First-principles data

Compound  Symmetry  Functional  Volume [Å³/atom]
Al2BaO8Ti2  P-3, No. 147  r2SCAN  16
Ge2MnTe4  R-3m, No. 166  r2SCAN+rVV10  27
La3RuSr  Cmmm, No. 65  r2SCAN  38
Hf2TiO6  P21/c  r2SCAN  11
SnTeY2  P4/mmm, No. 123  r2SCAN+rVV10  29
CaCuPt  Pnma, No. 62  r2SCAN+rVV10  19
Be8Cd15O24Ru  P1, No. 1  r2SCANh  12
Sc2Nb3Si3  Cmcm  r2SCAN  17